Simulation summary

Q: What does RPBE on r2SCAN geometries give for Be migration by the interstitial mechanism in Ti [P63/mmc] (remark: not checked against measurements)?
A: The solution energy at the highest saddle (against bulk Be) is 2.12 eV.